Calculated properties

1. O<sub>4</sub>SiTi [P2<sub>1</sub>]: PBE mean bond length between the Ti site and its 4 nearest neighbours 1.816 Å
2. ordered Hf<sub>0.5</sub>Ti<sub>0.5</sub>O<sub>2</sub> [P2<sub>1</sub>/m]: PBE mean bond length between the Ti site and its 4 nearest neighbours 1.915 Å
3. O<sub>8</sub>Si<sub>3</sub>Ti [P3]: PBEsol (remark: doubtful) mean bond length between the Ti site and its 4 nearest neighbours 1.802 Å
4. O<sub>6</sub>Si<sub>2</sub>Ti [C2]: PBE (remark: doubtful) mean bond length between the Ti site and its 4 nearest neighbours 1.819 Å